First-principles data

Q: What does rev-vdW-DF2 give for Ru(CH2CHCHCH2)(PhEt) adsorbed on Ru(0001) precovered with 1.3 PhEt per nm² (1.59 nm² cell, PhEt: ethylbenzene)?
A: The shortest bond from adsorbate Ru to surface Ru is 2.56 Å, the shortest bond from adsorbate C to surface Ru is 2.18 Å, the longest Ru-C bond length within the adsorbate is 2.48 Å, the longest C-C bond length within the adsorbate is 1.54 Å, the Ru-H bond length within the adsorbate is 1.88 Å and the C-H bond length within the adsorbate is 1.16 Å.